With LDA on r2SCAN+rVV10 geometries, we obtain for an unsupported 8-cation-layer (011) slab cleaved from ferroelectric o-ZrO<sub>2</sub> (Pca21) (spontaneous polarization along c, positive termination takes up 1 NH<sub>2</sub>⁻ and negative termination 1 H⁺, both per 38 Å²) (remark: not checked against measurements; rough, as the bare film leaves this phase) a NH<sub>3</sub> uptake energy of the bare film, normalised to the number of charge pairs placed on its faces (negative if favourable) of -0.415 eV.

Calculations on fluorite-type PtSn2 (Fm-3m) (r2SCAN structure) with PBEsol + Boltzmann transport with a constant relaxation time (remark: the same calculation in r2SCAN missed its lab check on Hall coefficients for a constant mean free path; the mean Hall coefficient's sign depends on the scattering that is assumed) yield an ordinary R<sub>H</sub> (295 K, B → 0) of 1.02 ×10⁻¹⁰ m³/C.

Calculations on rutile-type TiO<sub>2</sub> with 1 Al and 1 Ta substituted on the Ti sublattice per 8-formula-unit cell (lowest-energy configuration found, (110) film under +2% biaxial strain, space group P1, ideal rutile axes with a ≤ b) with DFT (LDA) (remark: not checked against measurements; for one orientation of the dopants) yield an a-axis lattice constant of 4.576 Å, a cell parameter along the b axis of 4.578 Å, a c-axis lattice constant of 2.987 Å, a formula unit volume V<sub>fu</sub> of 31.27 Å^3 and a maximum deviation of the cell angles from 90° of 2.0 deg.

Calculations on wurtzite GaN with Zn on 12.5% of the cation sites and Sn on 12.5% of the cation sites (stress-free, one quasi-random Ga36Zn6Sn6N48 cell) with DFT-PBEsol (remark: not checked against measurements; the gap is narrow, which makes responses unsure) yield a static dielectric constant in the c-plane, strain-clamped of 11.64 and an ε<sub>zz</sub> (static, z ∥ c) at constant strain of 13.09.

Calculations on a Sb atom occupying a Si lattice site (Sb<sub>Si</sub>) in sinoite (disilicon dinitride oxide) (charge 0, spin 1/2, about C1 symmetry, nucleus: N with 2 Si at 1.71 to 1.72 Å and 1 Sb at 1.99 Å, 1.99 Å from the atom with the most spin) with hybrid DFT (HSE06) yield a ¹⁴N isotropic hyperfine coupling constant of 19.3 MHz, a dipolar hyperfine coupling T of ¹⁴N (A∥ = A<sub>iso</sub> + 2T) of 3.18 MHz, a quadrupolar coupling constant C<sub>Q</sub> for nitrogen-14 of -2.62 MHz, an asymmetry parameter η of 0.61, a Voronoi spin population of the atom of 0.058 electrons and a spin-up minus spin-down s occupation in the atom's PAW sphere of 0.007 electrons.

With r2SCAN+rVV10, we obtain for a free-standing (110) film of 10 cation layers cut from rock salt (Fm-3m) MgO (in-plane lattice relaxed, with areas as cut, bare) (remark: not checked against measurements) a mean cation q<sub>Bader</sub> (cation layer 1 from the surface, two-face average) of 1.65 e, a mean cation q<sub>Bader</sub> (cation layer 2 from the surface, two-face average) of 1.66 e, a mean cation q<sub>Bader</sub> (cation layer 3 from the surface, two-face average) of 1.67 e, a mean cation q<sub>Bader</sub> (cation layer 4 from the surface, two-face average) of 1.67 e and a mean cation q<sub>Bader</sub> (cation layer 5 from the surface, two-face average) of 1.67 e.

Calculations on an In atom (neighbours O at 2.17, 2.18, 2.20, 2.24 and 2.26 Å; nearest metal In at 3.17 Å; 1.98 Å from the defect) at an O vacancy (charge +1; the missing O was bonded to 3 In; nearest metals In at 1.9 Å, In at 2.0 Å, In at 2.9 Å, In at 3.6 Å and In at 3.7 Å) in amorphous In2O3 with HSE06 on r2SCAN geometries (remark: a learned potential made the glass; it may ionize in a larger cell; this form is never the stable one in HSE06) yield a s-like net spin within the atom's PAW radius of 0.052 electrons, an on-site p spin magnetisation within the PAW radius of 0.033 electrons and a local d spin magnetization in the PAW sphere of 0.006 electrons.

With HSE06 on r2SCAN geometries, we obtain for a Zn atom (neighbours O at 1.93, 1.98 and 1.99 Å; nearest metal Ga at 2.99 Å; 2.12 Å from the defect) at an O vacancy (charge +1; the missing O was bonded to 1 In, 1 Ga and 2 Zn; nearest metals Ga at 1.8 Å, Zn at 2.1 Å, Zn at 2.5 Å, In at 2.6 Å and Ga at 3.5 Å) in a-InGaZnO<sub>4</sub> model prepared by cooling at 3 K/ps (remark: a learned potential made the glass; it may ionize in a larger cell; this form is never the stable one in HSE06) a s-like net spin within the atom's PAW radius of 0.040 electrons, an on-site p spin magnetisation within the PAW radius of 0.039 electrons and a local d spin magnetization in the PAW sphere of 0.008 electrons.

With detailed balance with unit sticking on rev-vdW-DF2, we obtain for Cu(hfac)2 adsorbed on Cu(111) (hfac: hexafluoroacetylacetonate) (remark: this method missed its lab check on binding energies) a common logarithm of the desorption rate coefficient k<sub>des</sub> in s⁻¹ at 200 °C of 0.3, a common logarithm of the desorption rate coefficient k<sub>des</sub> in s⁻¹ at 300 °C of 3.3 and a common logarithm of the desorption rate coefficient k<sub>des</sub> in s⁻¹ at 400 °C of 5.3.

With a collision-limit estimate on PBE0-D3(BJ), we obtain for the gas-phase reaction HfCl3(OPh) → HfCl3 + OPh (remark: not checked against measurements) a log10 k<sub>∞</sub> (s⁻¹), upper bound, 200 °C of -28.7, a log10 k<sub>∞</sub> (s⁻¹), upper bound, 300 °C of -20.5 and a log10 k<sub>∞</sub> (s⁻¹), upper bound, 400 °C of -14.7.

With hybrid DFT (HSE06), we obtain for Cl on O's site in amorphous In-Ga-Zn oxide (In:Ga:Zn = 5:1:6) (at an O site originally bonded to Ga at 1.84 Å, In at 2.06 Å, In at 2.16 Å, Fermi level at the conduction band minimum, against ½Cl2 and ½O2) (remark: a learned potential made the glass; not checked against measurements; one site in one model; the ion has left its site, so it's more like an interstitial near a neutral vacancy) a formation energy at charge -1 of 3.09 eV.

Calculations on the reaction B-O + NH3 → B-NH2 + H-O of one molecule with one B-O bond in B-doped silica glass with B/Si = 4/15 (simulated as Si<sub>30</sub>B<sub>8</sub>O<sub>72</sub>) (one bond chosen for product stability, 1.37 Å long, coordination 3 O at the attacked B and 2 B at the leaving O, angle at that O 130°) with rev-vdW-DF2 on r2SCAN+rVV10 geometries (remark: the same calculation in r2SCAN+rVV10 missed its lab check on reaction energies; the glass is a bond-switching model) yield an E(product) − E(empty glass) − E(free molecule) of -0.65 eV.

With HISS, we obtain for interstitial O in non-crystalline In-Ga oxide of metal ratio In:Ga = 1:5 (at a site where it rests at charge 0 as a peroxide ion, with O bonded to Ga at 1.88 Å, Ga at 1.96 Å, and O bonded to Ga at 1.87 Å) (remark: a learned potential made the glass; not checked against measurements, and a related check on crystals missed; a single hole may be bound too weakly; one site in one model) a (0/-) CTL below the CBM of 1.07 eV, a (-/2-) CTL below the CBM of 2.01 eV, a (0/-) CTL above the VBM of 2.71 eV and a (-/2-) CTL above the VBM of 1.77 eV.

With scalar-relativistic r2SCAN, we obtain for an isolated neutral Br–Y atom pair (lowest unrestricted SCF solution located) a mean-square total spin ⟨S²⟩ at a distance of 1.3 Å of 6.01, a mean-square total spin ⟨S²⟩ at a distance of 1.4 Å of 2.01, a mean-square total spin ⟨S²⟩ at a distance of 1.5 Å of 0.00, a mean-square total spin ⟨S²⟩ at a distance of 1.6 Å of 0.00, a mean-square total spin ⟨S²⟩ at a distance of 1.8 Å of 0.00 and a mean-square total spin ⟨S²⟩ at a distance of 2 Å of 0.00.

With detailed balance with unit sticking on RPBE//rev-vdW-DF2, we obtain for adsorbed HI on Al/Rh-terminated RhAl(110) (remark: the same calculation in rev-vdW-DF2 missed its lab check on binding energies; some starts fell apart, so it may be short-lived) a common logarithm of the desorption rate coefficient k<sub>des</sub> in s⁻¹ at 200 °C of 13.8, a common logarithm of the desorption rate coefficient k<sub>des</sub> in s⁻¹ at 300 °C of 13.9 and a common logarithm of the desorption rate coefficient k<sub>des</sub> in s⁻¹ at 400 °C of 14.0.

With rev-vdW-DF2 on r2SCAN+rVV10 geometries, we obtain for the reaction Si-N + H2 → Si-H + H-N of one molecule with one Si-N bond in hydrogenated amorphous silicon carbon nitride (SiCN:H) with 39 at.% H (model composition Si<sub>36</sub>N<sub>22</sub>C<sub>28</sub>H<sub>54</sub>) (one representative scissile bond of 1.77 Å making angles of 113° and 119° at N, first shells: 1 N and 3 C around the attacked Si, 3 Si around the leaving N) (remark: not checked against measurements; the glass is a bond-switching model) a pre-reactive complex energy relative to the separated reactants (free molecule and empty glass) of -0.11 eV.

Calculations on the loss of one H atom from adsorbed CH<sub>2</sub>CHCH to the Co(0001) surface, leaving CHCHCH* and H* with harmonic transition-state theory on optB88-vdW//rev-vdW-DF2 (remark: the same calculation in rev-vdW-DF2 missed its lab check on barriers) yield a log10 of the forward rate constant in s⁻¹ at 200 °C of 9.6, a log10 of the forward rate constant in s⁻¹ at 300 °C of 10.3, a log10 of the forward rate constant in s⁻¹ at 400 °C of 10.7 and a base-10 logarithm of the per-site reverse rate constant in s⁻¹ at 300 °C and unit coverages of 8.7.

With RPBE ΔSCF on r2SCAN+rVV10 geometries, we obtain for a surface Ru atom (bonded to 6 Al and 4 Ru, and to O of the adsorbate; level with the adsorbate-free surface's top heavy atom) beside intact adsorbed Ti(OMe)4 on bare, unpassivated (110) RuAl (at a coverage of 1.00/nm²) (remark: its lab check passed, but had no case like this) a ruthenium 3d5/2 core-electron binding energy shift (ΔCEBE) from the same level in the substrate of 0.16 eV.

With r2SCAN+rVV10, we obtain for AlMe3 adsorbed on bare Si(100), with buckled dimers (p(2×2)) (coverage 0.85 per nm², reacted: split into AlC2H6 (on Si) and CH3 (on Si), 1 Al-C bond opened) a change in nonlocal dispersion energy on adsorption of -0.31 eV.

Calculations on the V_Al–O_N complex at the 180° (10-10) domain wall in wurtzite AlN (IDB* (zigzag) domain wall, total defect charge q = -2, defect at x, y, z = (0.333, 0.667, 0) and (0.333, 0.667, -0.5) in the non-polar parent phase cell, one per 93 Å² of wall area, no bowing or kinks during wall motion) with r2SCAN+rVV10 (remark: not checked against measurements) yield an intrinsic domain-wall motion barrier (no defect) for the same wall area of 3.109 eV.

With optB88-vdW//rev-vdW-DF2, we obtain for Ru(C6H6)(chd) adsorbed on Ru(0001) precovered with 10.1 H per nm² (1.59 nm² cell, chd: 1,3-cyclohexadiene) (remark: the same calculation in rev-vdW-DF2 missed its lab check on clean surfaces; the search may have missed a lower arrangement of the layer) an adsorption energy, with more negative values meaning stronger binding of -1.35 eV and a shift in adsorption energy vs. the clean surface (positive if weaker) of 0.30 eV.

Calculations on [Zn(CN)(H<sub>2</sub>O)<sub>5</sub>]+ in aqueous media (octahedral, singlet, ligand bound by 1 C; ligand, in any protonation state: cyanide) with B3LYP-D4/C-PCM with no outer waters yield an O–H bond length for the most positively charged H of 0.971 Å, a zero-point energy of 337.4 kJ/mol and a ligancy of Zn of 6.

Calculations on the gas-phase dissociation RuMe3⁺ → RuMe2⁺ + CH3 with ωB97M-V//ωB97X-D3(BJ) (remark: not checked against measurements) yield a ΔE of dissociation at 0 K of 2.38 eV.

Calculations on a Ga atom occupying a C lattice site (Ga<sub>C</sub>) in 4H-silicon carbide (4H, hex. C site, net charge -1, 1E+20 defects/cc, excl. free-carrier scattering) with PBEsol (partly with r2SCAN force constants) + T-matrix and Boltzmann transport (remark: the same calculation in r2SCAN missed its lab check on dopants that give free carriers; the defect's scattering is probably a little low) yield a mean phonon-defect scattering rate at 2 THz (force-constant perturbation only) of 0.20 ns⁻¹, a mean phonon-defect scattering rate at 3 THz (force-constant perturbation only) of 1.0 ns⁻¹, a mean phonon-defect scattering rate at 4 THz (force-constant perturbation only) of 3.7 ns⁻¹, a mean phonon-defect scattering rate at 6 THz (force-constant perturbation only) of 38 ns⁻¹, a mean phonon-defect scattering rate at 8 THz (force-constant perturbation only) of 170 ns⁻¹ and a mean phonon-defect scattering rate at 12 THz (force-constant perturbation only) of 100 ns⁻¹.